{"compound": "bare Co(0001)", "system": "Mo atom (bonded to 6 C, and to 2 Co of the surface) of intact adsorbed Mo(CO)6, coverage 1.19 per nm²", "method": "r2SCAN+rVV10", "remark": "at best metastable, as a reacted form is lower", "shortest Mo–C bond [Å]": 2.02, "distance from Mo to its farthest bonded C neighbor [Å]": 2.28, "length of the shortest bond from molybdenum to surface cobalt [Å]": 2.62, "d_max(Mo–Co_surf) [Å]": 2.66, "height h above the top non-H atom of the adsorbate-free slab [Å]": 2.4}
{"compound": "AlCl₃(ads) on clean Cu(111)", "system": "coverage 1.14 per nm², intact", "method": "rev-vdW-DF2", "remark": "the same calculation in r2SCAN+rVV10 missed its lab check", "ΔE_ads relative to ½ Al₂Cl₆(g) [eV]": -0.66}
{"compound": "Ga(NMe2)3 adsorbed on α-cristobalite SiO2(101) with 4.9 single silanols per nm²", "system": "coverage 0.61 per nm², reacted: GaC6H19N3 (with H from the surface, on O)", "method": "RPBE-D3//r2SCAN+rVV10", "remark": "the same calculation in r2SCAN+rVV10 missed its lab check; counts from the monomer, though the vapour can be largely dimers; other products may be lower", "E_ads for reactive adsorption from the gas phase (negative if exothermic) [eV]": -2.37}
{"compound": "two-atom system of uncharged As and Y in free space", "system": "lowest electronic state found, head-on collision, by centre-of-mass energy", "method": "scalar-relativistic CCSD(T)", "remark": "not checked against measurements", "distance of closest approach r_0 at E = 1 eV [Å]": 1.937, "distance of closest approach r_0 at E = 3 eV [Å]": 1.850, "distance of closest approach r_0 at E = 10 eV [Å]": 1.658, "distance of closest approach r_0 at E = 100 eV [Å]": 1.117, "distance of closest approach r_0 at E = 300 eV [Å]": 0.852, "distance of closest approach r_0 at E = 1000 eV [Å]": 0.618}
{"compound": "wurtzite AlN with hafnium substituted on 12.5% of cation sites and a compensating cation-vacancy concentration of 4.17% of cation sites", "system": "stress-free, one quasi-random Al40Hf6N48 cell", "method": "DFT-LDA", "static k value perpendicular to the c-axis at fixed strain": 8.87, "c-axis static dielectric constant, strain-clamped": 13.86}
{"compound": "two-atom system of uncharged Mn and Pt in free space", "system": "lowest electronic state found, head-on collision, by centre-of-mass energy", "method": "scalar-relativistic CCSD(T)", "remark": "not checked against measurements; lacks spin-orbit coupling, which matters here", "distance of closest approach r_0 at E = 10 eV [Å]": 1.543, "distance of closest approach r_0 at E = 30 eV [Å]": 1.329, "distance of closest approach r_0 at E = 100 eV [Å]": 1.080}
{"compound": "amorphous indium gallium zinc oxide with an atomic ratio of In:Ga:Zn = 1:4:1", "system": "O atom (neighbours Ga at 1.94 Å (which has 5 O), Ga at 2.00 Å (4 O), Zn at 2.02 Å (5 O), Zn at 2.06 Å (5 O); 2.85 Å from the defect) at an O vacancy (charge +1; the missing O was bonded to 3 Ga; nearest metals Ga at 1.8 Å, Ga at 2.0 Å, Ga at 2.2 Å, Ga at 3.1 Å and Zn at 3.1 Å)", "method": "HSE06 on r2SCAN geometries", "remark": "a learned potential made the glass; it may ionize in a larger cell; this form is never the stable one in HSE06", "l = 0 component of the spin population in the atom's PAW augmentation sphere [electrons]": 0.013, "α minus β p-electron population in the atom's PAW sphere [electrons]": 0.039}
{"compound": "cleavage of bromine from surface-bound SiBr₃I, with SiBr₂I and Br both staying adsorbed, on Mo₃Si(110) terminated by silicon", "method": "r2SCAN+rVV10//rev-vdW-DF2", "remark": "the same calculation in rev-vdW-DF2 missed its lab check; DFT didn't follow the whole path", "barrier height from the adsorbed reactant to the transition state [eV]": 0.09, "TS energy vs. gas-phase reactant [eV]": -0.79}
{"compound": "CH₃C* dissociation into CH₃* and C* on Ir(111)", "method": "optB88-vdW//rev-vdW-DF2", "remark": "the same calculation in rev-vdW-DF2 missed its lab check", "barrier height from the adsorbed reactant to the transition state [eV]": 1.84}
{"compound": "Si nitride Si-N scission by H₃PO₄ (Si(NH₂)₃-NHSi(NH₂)₃ cluster, aqueous phase)", "system": "3 further explicit waters, etchant at 1 mol/L, associative path", "method": "ωB97M-V/C-PCM//B3LYP-D4", "remark": "this method missed its lab check; the change with temperature is unreliable; probably overstates the barrier, as another protonated group would leave first; ωB97M-V's Si-N barriers are far below those from measured etch rates", "log10 of the pseudo-first-order Eyring rate constant per bond in s⁻¹ at 80 °C and 1 mol/L etchant": 5.9, "log10 of the pseudo-first-order Eyring rate constant per bond in s⁻¹ at 160 °C and 1 mol/L etchant": 7.2}
{"compound": "Sc-doped polar orthorhombic (Pca2_1) Hf₀.₅Zr₀.₅O₂ with Sc on 6.25% of cation sites, compensating vacancies on 1.56% and uncompensated vacancies on 3.12% of the O sites", "system": "stress-free, one quasi-random Hf15Zr15Sc2O61 cell, uniform polarization reversal through the tetragonal structure", "method": "r2SCAN meta-GGA", "remark": "not checked against measurements", "ferroelectric switching barrier [meV per formula unit]": 48.0, "energy of the switched state relative to the initial state, with the dopant sites unchanged [meV per formula unit]": 12.1, "spontaneous polarization P_s (half the switched charge along c) [μC/cm²]": 47.8}
{"compound": "a free-standing (101) film of 8 cation layers cut from polar orthorhombic (Pca21) HfO2", "system": "polar axis c, with 1 × (NH2⁻ added on the positive face and H⁺ added on the negative face) per 36 Å² cell", "method": "HSE06 on r2SCAN+rVV10 geometries", "remark": "this method missed its lab check; sensitive to the arrangement of H; the k-mesh can miss a band edge", "ionization energy (IE) from the bulk VBM at the face with positive polarization charge [eV]": 7.22, "bulk-based ionization potential (IP) of the negative polar face [eV]": 6.79}
{"compound": "freestanding HfO₂ membrane with (101) faces and 6 cation layers, derived from the tetragonal P42/nmc polymorph", "system": "indexed on a 3.6 × 3.6 × 5.2 Å cell, 1×2 cell, bare, doped with 2 Y for Hf and 1 O vacancy per 89 Å² cell, dopants in the outermost cation layer", "method": "LDA on r2SCAN+rVV10 geometries", "remark": "not checked against measurements; the doped film is only metastable", "dopant formation energy with bixbyite Y₂O₃ as source and monoclinic HfO₂ as sink [eV per Y]": -0.853, "change in vacuum-level offset upon doping (face nearer the dopants minus far face) [eV]": -0.15}
{"compound": "zinc telluride", "system": "Ti incorporated on the Zn sublattice (Ti_Zn)", "method": "r2SCAN+rVV10", "remark": "the spin is unsure", "number of unpaired electrons (q = +2)": 0.0, "number of unpaired electrons (q = +1)": 1, "number of unpaired electrons (q = 0)": 2, "number of unpaired electrons (q = -1)": 3, "Ti site-projected magnetic moment inside the PAW augmentation sphere, defect charge +1 [Bohr magnetons]": 0.96, "Ti site-projected magnetic moment inside the PAW augmentation sphere, defect charge 0 [Bohr magnetons]": 1.59}
{"compound": "rutile TiO2 with 2 Y for Ti and 1 O vacancy in 8 formula units", "system": "lowest arrangement found, (110) film at +2% biaxial strain, space group Imm2, the ideal rutile cell's axes a ≤ b", "method": "PBEsol on r2SCAN+rVV10 geometries", "remark": "not checked against measurements; for one orientation of the dopants", "average a-axis dynamical effective charge of titanium [e]": 5.22, "average Born dynamical charge of Ti along b [e]": 5.22, "average Born effective charge of Ti along the c axis [e]": 5.97, "average a-axis dynamical effective charge of yttrium [e]": 4.09, "average Born dynamical charge of Y along b [e]": 4.09, "average Born effective charge of Y along the c axis [e]": 4.69}
{"compound": "splitting of chemisorbed Ru(C₂H₅) into a ruthenium adatom and adsorbed C₂H₅ on Ru(0001)", "method": "rev-vdW-DF2", "remark": "this method missed its lab check", "barrier height from the adsorbed reactant to the transition state [eV]": 0.52}